Simulation summary

[rev-vdW-DF2] α-cristobalite SiO₂(101) surface with 4.9 single silanol groups per nm², band of the Si-O stretch of OH bonded to Si (mixed with the motion of the slab's own bonds; bend of OH bonded to Si; the higher in wavenumber of 2 such; 7 modes per cell) at the reacting site before the step Zr-O-H* + HfCl4 → Zr-O-HfCl3* + HCl (earlier: ZrCl4 binds at O-H and loses Cl as HCl, then H2O replaces the grafted group's Cl with OH, releasing HCl (three times)), simulation cell of 1.6 nm² (remark: such values missed their lab check in r2SCAN+rVV10): harmonic freq. (intensity-weighted avg.) = 928 cm^-1